[r2SCAN on r2SCAN+rVV10 geometries] bare C54-TiSi2(001), surface Si atom (bonded to 2 Si and 4 Ti, and to Si of the adsorbate; 0.1 Å above the adsorbate-free surface's top heavy atom; one of 2 alike) beside reacted SiH2I2 (split into SiH2 (on Si and Ti) and 2 × I (on Ti)), coverage 0.64 per nm² (remark: the thin slab distorts; the surface is metastable, as it has a lower form; other products may be lower): ground-state q_Bader(Si) = -0.38 e, q_Bader(Si) with the core hole (hole charge included) = -1.22 e